Simulation summary

formula  case  functional  d(Mg–C) of the breaking bond [Å]  Mayer bond order for the Mg-C bond being cleaved  d(H–Si) of the breaking bond [Å]  Mayer bond order for the H-Si bond being cleaved  interatomic distance R(Mg-Si) of the incipient bond [Å]  Mayer bond order of the developing magnesium–silicon bond
transition state of the gas-phase silylation MgCp2 + SiH4 → Mg(SiH3)Cp + CpH  on the S = 0 spin surface  ωB97X-D3(BJ)  2.40  0.77  1.90  0.48  2.68  0.43